amorphous Ge23Sb18Se59; r²SCAN with HSE06's shift (remark: a learned potential made the glass); n(1550 nm) 3.090
a-As-S-P-Sb (32 at.% S, 9 at.% P and 9 at.% Sb, balance As); r²SCAN+rVV10 (remark: a learned potential made the glass); ρ 3.935 g/cm^3; Young's modulus E 22.1 GPa; average number of nearest neighbors per atom 2.73; average bond distance 2.415 Å; ΔE_f 0.0133 eV/atom
amorphous In67Hf21Zn12 oxide; r²SCAN+rVV10 (remark: a learned potential made the glass); ρ 7.344 g/cm^3; Young's modulus E 109 GPa; average number of nearest neighbors per cation 5.56; average bond distance 2.127 Å; ΔE_f -2.22 eV/atom
amorphous Hf50La39Si11 oxynitride with 13% N; r²SCAN+rVV10 (remark: a learned potential made the glass); ρ 7.472 g/cm^3; Young's modulus E 109 GPa; average number of nearest neighbors per cation 6.19; average bond distance 2.255 Å; ΔE_f -3.39 eV/atom
amorphous Al35B27Si26Y12 oxide; r²SCAN with HSE06's shift (remark: a learned potential made the glass); theoretical band gap energy by the Tauc method 6.55 eV; n(633 nm) 1.615
a-Co-B-Nb (12 at.% B and 5 at.% Nb, balance Co); DFT (r2SCAN) (remark: a learned potential made the glass); ρ 8.609 g/cm^3; average number of nearest neighbors per atom 12.3; average bond distance 2.466 Å; ΔE_f 0.0585 eV/atom
a-Si-P-O (cation ratio Si:P = 87:13); r²SCAN with HSE06's shift (remark: a learned potential made the glass); theoretical band gap energy by the Tauc method 7.91 eV; n(633 nm) 1.477
a-Si₂₄.₃Al₁₆.₉O₂₈.₈N₃₀; r²SCAN with HSE06's shift (remark: a learned potential made the glass); theoretical band gap energy by the Tauc method 5.16 eV; n(633 nm) 1.808
a-Al-Hf-Zr-O (cation ratio Al:Hf:Zr = 38:35:27); DFT (r2SCAN) (remark: a learned potential made the glass); low-frequency dielectric constant 17.2
a-Ta-Ba-O (cation ratio Ta:Ba = 67:33); r²SCAN+rVV10 (remark: a learned potential made the glass); ρ 6.883 g/cm^3; Young's modulus E 62.0 GPa; average number of nearest neighbors per cation 6.31; average bond distance 2.306 Å; ΔE_f -3.18 eV/atom
a-Zr-La-O (cation ratio Zr:La = 75:25); DFT (r2SCAN) (remark: a learned potential made the glass); low-frequency dielectric constant 22.9
amorphous Al57Ca43 oxide; DFT (r2SCAN) (remark: a learned potential made the glass); low-frequency dielectric constant 10.2